Ni2Zn3Zr (P6/mmm)
functional: r2SCAN
calculated band gap: 0.00 eV

CoMn3Ni2 (P4/mmm)
functional: PBEsol+DMFT
calculated band gap: 0.00 eV

TlLiMg3O4 (Cm)
functional: HSE06
calculated band gap: 3.87 eV

ordered Mg0.75Hg0.25O (P3m1)
functional: HSEsol
calculated band gap: 1.37 eV

1T-PtS2 (P-3m1)
functional: HSE06+D3
calculated band gap: 1.34 eV
observed: band gap = 0.95 eV (layer-type structure)

hexagonal close-packed Ti, ε_biax = -2.4% in the (10-10) plane
functional: HISS
calculated band gap: 0.00 eV
observed: unstrained Ti (P63/mmc): band gap = 0 eV (a metal, no gap)

RbNa2OCl (P4/mbm)
functional: PBEsol+D3(BJ)
calculated band gap: 1.03 eV

AlAs2Ga2P (I-4m2), uniaxially strained by +2% along [100]
functional: TPSSh
calculated band gap: 1.87 eV